Calculated properties

Crystal	Symmetry	Case	Theory	Remark	Cell spin magnetic moment [μ_B]	Maximum site-projected spin moment [μ_B]
ordered Hf₀.₂₅Zr₀.₇₅O₂	Pmm2, no. 25	substitutional Ta impurity at the Zr site (TaZr) (site 2 of 2), sublattice concentration 1/6	optB86b-vdW	doubtful: the moment doesn't fit the electron count, so bands are partly filled on this k-mesh	0.895	0.579
ordered Sn₀.₂₅Si₀.₇₅	P3m1, no. 156	neutral vacancy on the Si sublattice (VSi) (next to 1 Si and 3 Sn), 36-atom simulation cell	DFT (PBEsol)	doubtful	0.236	0.022
CsNiCl3-type CdCsBr₃	-	substitutional Sb impurity at the Cd site (SbCd), sublattice concentration 1/6	PBEsol+D3	-	1	0.602
rocksalt AlN	-	substitutional Ge impurity at the Al site (GeAl), sublattice concentration 1/16	optB86b-vdW	doubtful: the moment doesn't fit the electron count, so bands are partly filled on this k-mesh	0.551	0.191